Simulation summary

V2O5 (vanadium(V) oxide) in P21/m, treated as non-magnetic / r2SCAN+U+rVV10 / density ρ: 3.54 g/cm³; vs experiment: V2O5 (orthorhombic, Pmmn): density = 3.35 g/cm³ (theoretical density)